Compound & Symmetry & Theory & Remark & Result \\
\hline
CrHf$_{3}$N$_{3}$ & P4/mmm & r2SCAN & - & largest atom-resolved magnetic moment 1.59 μB; saturation magnetic polarisation J$_{s}$ 0.00 T; absolute value of the spin polarization at E$_{F}$ 0.00 %; energy by which FM order is favored over the best competing order -8 meV per magnetic atom \\
Na$_{4}$NbO$_{5}$ & C2/c & r2SCAN & the magnetic order is undecided & largest atom-resolved magnetic moment 0.73 μB; saturation magnetic polarisation J$_{s}$ 0.09 T; energy by which FM order is favored over the best competing order 0.0 meV per magnetic atom \\